DFT results

| formula | case | functional | remark | result |
|---|---|---|---|---|
| +2 charge state of the peroxide created when holes self-trap in amorphous InGaZnO4 with its density lowered to 5.24 g/cm³ | in the few-Å vicinity of a VBM O atom, initially threefold coordinated (Zn 1.83 Å, Zn 1.90 Å, In 2.11 Å) | r²SCAN | a learned potential made the glass; not checked against measurements, and a related check on crystals missed; one site in one model; the holes would rather be in the valence band | E_CBM - E(+2/0) 1.93 eV; E(+2/0) - E_VBM -0.53 eV |
| amorphous In-Zn-O with In:Zn = 1:2 | O atom (of a hydroxyl; neighbours Zn at 2.07 Å (which has 4 O), In at 2.16 Å (5 O), In at 2.20 Å (6 O); H at 0.966 Å; 0.97 Å from the defect) at interstitial H (charge +1; as a hydroxyl; nearest metals Zn at 2.5 Å, Zn at 2.6 Å, In at 2.6 Å, In at 2.6 Å and Zn at 2.8 Å) | HSE06 ΔSCF on r²SCAN geometries | a learned potential made the glass; without the cell's charged background, about 0.2 eV higher per unit of positive charge | O 1s core-level shift (CLS) from the mean O binding energy in the pristine film 2.42 eV |
| aqueous cleavage of the In-O bond of In(OH)2(H2O)-OSn(OH)3 (a cluster model of an oxide of In, Ga, Zn or Sn, such as IGZO or ITO) by H3PO4 | explicit solvation by 3 further H2O, 1 mol dm⁻³ etchant, mechanism in which the metal first coordinates the new ligand | ωB97M-V/SMD//B3LYP-D4 | this method missed its lab check; the metal has fewer neighbors than in many solids, so may react far more easily than its film; the metal may hold too few waters; ωB97M-V's barriers on metals are below measured ones; forms with a further bridge, which can be much lower, were left out | activation free energy at 25 °C (largest rise from the reactants or any earlier minimum) 42.9 kJ mol⁻¹; log10 of the pseudo-first-order Eyring rate constant per bond in s⁻¹ at 25 °C and 1 mol/L etchant 5.3 |
| O vacancy near the interface of SiO2 on the polar faces of GaN | amorphous SiO2 on GaN(0001) (Ga face), interface no. 1, 0.7 Å from the interface into the SiO2, nearest neighbours 2 Ga + 1 Si | HSE | one site in one model; one charge is only metastable; includes a wider rearrangement of the stack; this method missed its lab check | energy of the -1/-2 transition level relative to the valence-band edge of GaN 3.87 eV; depth of the (-1/-2) level below the GaN conduction band minimum -0.66 eV; Fermi level above the amorphous SiO2 VBM at which charge states -1 and -2 have equal formation energy 4.91 eV; depth of the (-1/-2) defect level below the conduction band edge of amorphous SiO2 2.56 eV |